Calculated properties

According to B3LYP-D4/C-PCM, the first intermediate in the aqueous cleavage of the Zr-O bond of Zr(OH)3-OZr(OH)3 (a cluster model of ZrO2) by HF2⁻ (no further explicit waters, etchant at 1 mol/L, a path on which the metal first binds the new group; at this point: with the bond whole and a new group other than water on the metal) has a distance between the central Zr and the leaving O of 1.979 Å, a length of the new Zr-F bond of 2.001 Å and a new bond–leaving group bond angle of 99 degrees.
At the r2SCAN-D4//ωB97X-D3(BJ) level, the gas-phase ligand exchange Mo((CH3)3CN)2Cl2 + Si2H6 → MoH((CH3)3CN)2Cl + SiH3SiH2Cl (remark: not checked against measurements) shows a H(TS) − H(separated reactants) at 298 K on the singlet (S = 0) surface of 80.9 kJ mol⁻¹.
According to rev-vdW-DF2 with spin-orbit coupling, ZrSSe (Se-Zr-S from the top) on ZrS2 in the AbC AbC stacking (anion positions in capital letters, lowest plane first, strained to remove the lattice mismatch) (remark: not checked against measurements) has a valence-band maximum (VBM) at Γ vs. vacuum above the slab of -5.834 eV, a fraction of the VBM state localized on layer 1 from the bottom of 0.00 %, a fraction of the VBM state localized on layer 2 from the bottom of 100 %, a conduction band minimum at M relative to the top vacuum level of -5.492 eV, a projected weight of the lowest-energy conduction band state on layer 1 from the bottom of 77 % and a projected weight of the lowest-energy conduction band state on layer 2 from the bottom of 23 %.
According to HSE06 ΔSCF on r2SCAN+rVV10 geometries, a surface Al atom (bonded to 3 N, and to C of the adsorbate; 0.2 Å above the adsorbate-free surface's top heavy atom) beside reacted GaEt3 (split into C4H10Ga (on Al and N) and C2H5 (on Al)) on bare, unpassivated (10-10) AlN (adsorption density 1.08 nm⁻²) (remark: its lab check passed, but had no case like this; other products may be lower) has an Al 2p3/2 relative binding energy (substrate line set to zero) of -0.62 eV.
According to transition-state theory on RPBE with PBEsol's prefactor, an isolated Cr adatom at the B-type step (triangular microfacet) on Rh(111) (remark: the same calculation in r2SCAN+rVV10 missed its lab check on barriers; the search for paths was incomplete; a saddle lies slightly off the traced path) has a per-path rate constant for adatom hopping on the terrace at 25 °C of 2.3e+10 s⁻¹ and a per-path rate constant for adatom hopping on the terrace at 100 °C of 6e+10 s⁻¹.
According to LAK on r2SCAN geometries, an O atom (bonded to 3 In and 1 Ga; 2.79 Å from the defect) at an O vacancy (charge +2; the missing O was bonded to 4 In; nearest metals In at 2.3 Å, In at 2.3 Å, In at 2.5 Å, In at 2.7 Å and Ga at 3.8 Å) in a-InGaO (In:Ga = 2:1) (remark: such values missed their lab check; a learned potential made the glass) has a C_Q(¹⁷O) of -3.22 MHz.
According to r2SCAN+rVV10, an adatom of Cl on free-standing monolayer SnO (remark: not checked against measurements) has a binding energy of the free neutral atom to the sheet (positive if bound) of 2.10 eV.
At the BEEF-vdW on rev-vdW-DF2 geometries level, an ordered monolayer of the aminosilane C14H16F17NSi (O-H* + R-SiMe2(NMe2) → O-SiMe2R* + HNMe2, R = 1H,1H,2H,2H-perfluorodecyl) on hydroxylated wurtzite ZnO(0001), with 5.6 bridging OH per nm² (coverage 2.77 molecules nm⁻², 1 per surface cell) (remark: this kind of calculation missed its lab check; the polar slab has an unscreened field; such changes were mostly too negative) shows a WF shift vs. uncoated substrate (flat-band vacuum-level step) of 1.86 eV.
According to PBE0-D3(BJ)/SMD//B3LYP-D4, OH⁻-induced splitting of the Sn–N bond in the oxidized tin nitride surface model SnF3-NHSn(OH)3 under aqueous conditions (1 M etchant, +3 explicit H2O, hydrolytic cleavage) (remark: this method missed its lab check; no saddle was found, so a constrained structure stands in for it; includes the metal's uptake of water; the metal may hold too few waters; forms with a further bridge, which can be much lower, were left out) has a G(TS) − ΣG(isolated reactants) for Sn–N bond cleavage at 25 °C of -143.5 kJ mol⁻¹.
At the HSE06 level, an Y_Ge-N_O pair in quartz-type germanium dioxide (charge 0, spin 1, about C1 symmetry, nucleus: N with 1 Ge at 1.87 Å and 1 Y at 2.56 Å, part of the defect and with the most spin) shows a spin-up minus spin-down p occupation in the atom's PAW sphere of 1.196 electrons.
At the ωB97M-V//r2SCAN+rVV10 level, the ligand transfer Cl* + Sn(acac)2 → acac* + SnCl(acac), which hands acac to a top Cu atom (originally bonded to 3 Cl) on (110) CuCl (surface area of 1.60 nm² per cell) (remark: not checked against measurements; the whole slab distorted, so it may not be the real surface) shows an energy of reaction from isolated reactants to desorbed products, with the surface in its most stable structure found of 0.33 eV.
At the B3LYP-D4/C-PCM level, the first transition state in aqueous cleavage of the Si-N bond of Si(CH3)(NH2)2-NHSiH3 (cluster model of SiCN) by OH⁻ with N(CH3)4⁺ (3 further explicit waters, etchant at 1 mol/L, its parts already together, associative path; at this point: Si-O forms) shows a distance between the central Si and the leaving N of 1.740 Å, an imag. freq. (abs. value) of 124 cm-1, a Si-O distance (forming bond) of 2.544 Å and an attack angle relative to the bond to the leaving group of 79 degrees.
At the rev-vdW-DF2 level, the reaction 2 Mo(CO)6(g) + 3/2 (CH3)2NNH2(g) → Mo2N(s) + 3/2 HN(CH3)2(g) + 12 CO(g) + 1/2 NH3(g) (remark: this method missed its lab check, putting depositions too far uphill) shows a reaction energy (electronic) of 7.61 eV, a Δ_rG at 200 °C, p_i = 1 bar for every gas of -0.38 eV, a Δ_rG at 300 °C, p_i = 1 bar for every gas of -1.89 eV and a Δ_rG at 400 °C, p_i = 1 bar for every gas of -3.38 eV.
According to r2SCAN with semicore states, an In atom (bonded to 5 O at 2.07 to 2.16 Å) in a-InGaO (In:Ga = 1:5) (pristine, quenched model 8) (remark: such values missed their lab check, which had only other elements; a learned potential made the glass) has a ¹¹⁵In NQCC (C_Q) of 226 MHz.
According to r2SCAN + Kubo-Greenwood on PBEsol geometries, amorphous solid Ru35Mo65 (melt-quenched, frozen ions) (remark: this method missed its lab check on glasses; not fully relaxed; a learned potential made the glass) has a ρ_res of 104 μΩ cm.
At the r²SCAN level, polar orthorhombic (Pca21) Hf0.5Zr0.5O2 with Er on 6.25% of the cation sites and compensating vacancies on 1.56% of the O sites ((111) film at +2% biaxial strain, one quasi-random Hf15Zr15Er2O63 cell, uniform polarization reversal with oxygen crossing the cation planes, through Pbcm) (remark: the same calculation in r2SCAN+rVV10 missed its lab check; real films switch at far lower fields) shows an intrinsic switching field from the maximum slope of the energy path, forward of 19.1 MV/cm and a backward-switching intrinsic E_c, from the steepest gradient of the energy–polarization path of 17.7 MV/cm.
According to r2SCAN+rVV10, a W atom (in Cl3HW; bonded to H and 3 Cl, and to 2 O of the surface) of the adsorbed product of the step O-WCl4* + AlHMe2 → O-WHCl3* + AlMe2Cl (earlier: WCl5 binds at O-H and loses Cl as HCl) on (101) face of alpha-cristobalite SiO2 carrying 4.9 hydroxyls per square nanometre as single silanols (adsorption density 0.61 nm⁻²) (remark: the product may have lower forms) has a W-H bond distance of 1.67 Å, a smallest bond length d(W–Cl) of 2.27 Å, a longest W-Cl bond distance of 2.35 Å, a shortest W–O bond length to the surface of 1.85 Å, a maximum W–O bond distance to the substrate of 2.52 Å and a height above the topmost non-hydrogen atom of the adsorbate-free surface of 1.3 Å.
According to r²SCAN, amorphous Ru46W28N26 with one added Hf atom (atom relaxed after insertion at the largest voids, unweighted mean over sites) (remark: not checked against measurements; a learned potential made the glass) has a solution energy referenced to bulk Hf of -2.06 eV.
According to PBE0-D3(BJ)//ωB97X-D3(BJ), the gas-phase dissociation PtHMe(cod) → PtMe(cod) + H (cod: 1,5-cyclooctadiene) (remark: not checked against measurements) has a bond dissociation energy D_0 of 3.39 eV.
At the HSE06-D3(BJ)//r2SCAN+rVV10 level, the reaction Al(CH3)3(g) + H* → Al(CH3)2* + CH4(g) (exchange with a surface group; the molecule's C atom bonds to the surface group's H atom, and the rest of the molecule stays on the surface) at a surface N atom on H-covered InN(000-1) (H on three top atoms in four, 1.30 nm² cell) (remark: not checked against measurements) shows an adsorption energy before reaction (negative if bound) of -2.62 eV, an E_rxn (separated products vs. separated reactants) of -1.26 eV, an E(adsorbed products) − E(separated reactants), before desorption of -1.50 eV and a ΔE_des of the gaseous product of 0.24 eV.
According to HSE06, near-interface Al_Hf in an a-HfO2/a-Al2O3 stack (a-HfO2 side, 2.2 Å from interface 2, site with 6 O nearest neighbors) (remark: one site in one model) has a M_tot (spin) for charge state +1 of 0.00 μ_B, a shortest bond length of the Al atom, to O, charge state +1 of 1.757 Å and an IAO charge of the Al atom, charge state +1 of 1.28 e.
At the r2SCAN+rVV10 level, the reaction Ru(EtCp)2 → C14H17Ru* + H* (dissociative adsorption) on clean Ir(111) (A = 1.02 nm² per surface cell) (remark: this method missed its lab check on barriers; a lower path may exist; other bonds change too) shows an activation barrier relative to the adsorbed state of 0.76 eV.
At the DD-PBE0 on HSE06 geometries level, the point defect Cu_Ge in germanium (Ge) (S = 1/2 center of roughly Cs symmetry in charge state -2, lattice constants from experiment) (remark: probably depends on the cell's size; sensitive to the k-mesh) shows a spin population summed over all Cu atoms of 0.14 electrons and a spin population summed over all Ge atoms of 0.86 electrons.
At the DD-PBE0 on HSE06 geometries level, a Li_i-Li_Ga pair in β-gallium oxide (charge 0, spin 1/2, on the Ga site with 4 O at a mean 1.84 Å, about C1 symmetry, nucleus: O with 2 Ga at 1.88 to 2.00 Å and 1 Li at 1.90 Å, with the most spin) (remark: a lower, rearranged state exists) shows an isotropic ¹⁷O hyperfine constant A_iso of -68.0 MHz, an anisotropic ¹⁷O hyperfine coupling constant b (A∥ = a + 2b) of -125 MHz, a ¹⁷O quadrupolar coupling constant C_Q of -12.8 MHz and a spin-up minus spin-down electron count in the atom's Voronoi cell of 0.816 electrons.